DFT results

r²SCAN+rVV10 predicts that PtSr4BO3N (P4/nmm) has a magnetic moment per atom of 0.00 Bohr magnetons per atom. vdW-DF3-opt2 predicts that Al2S3 (P31c) has an E_form of -1.14 eV/atom. In the lab, Al2S3 (P61) shows a formation enthalpy of -724 kJ/mol, or -1.501 eV/atom (single crystal, 298 K).